* Bi2Cd2S3I4 (space group P-3m1, trigonal): r2SCAN+D4 V/N 31.6 Å³ per atom